Computed values

r²SCAN run on α-quartz BeF2 in P3121, (01-12) facet finished: γ_surf = 0.84 J/m^2
r²SCAN run on monoclinic NaBa3O2 in P21/m, (10-2) facet finished: γ_surf = 0.20 J/m^2
r²SCAN run on rhombohedral ordered GeTe0.5Se0.5 in R-3m, (01-12) facet (remark: perhaps lowered by a distortion) finished: γ_surf = 0.17 J/m^2
r²SCAN run on monoclinic Ti2TaC2 in C2/c, (131) facet finished: γ_surf = 2.12 J/m^2
r²SCAN run on HfZrFe4 in F-43m, (331) surface finished: γ_surf = 2.62 J/m^2
r2SCAN+rVV10 run on monoclinic Bi3AsTe3S3 in Cm, (100) facet finished: γ_surf = 0.15 J/m^2
r²SCAN run on rhombohedral LiPd6In8 in R-3, (10-10) facet finished: γ_surf = 0.94 J/m^2
r²SCAN run on tetragonal BaNb7O9 in P4/mmm, (001) facet finished: γ_surf = 1.10 J/m^2
r²SCAN run on trigonal MgMn2Sb2 in P-3m1, (20-21) facet finished: γ_surf = 0.60 J/m^2
r²SCAN run on rhombohedral Ta2Ga4C5 in R-3m, (0001) facet finished: γ_surf = 0.46 J/m^2
r²SCAN run on BiScO4 in Cmmm, (311) surface finished: γ_surf = 0.86 J/m^2
r2SCAN+rVV10 run on orthorhombic NaErTi2O6 in Pmc21, (001) facet (remark: may be polar) finished: γ_surf = 1.85 J/m^2